Simulation summary

Compound & Space group & Functional & Remark & Energy of mixing from Si2N2O and Ge2N2O in the Cmc21 structure [meV/atom] \\
\hline
SiGeN$_{2}$O & P2$_{1}$ & DFT (PBEsol) & doubtful: it includes the strain energy of another functional's geometry & 2.285 \\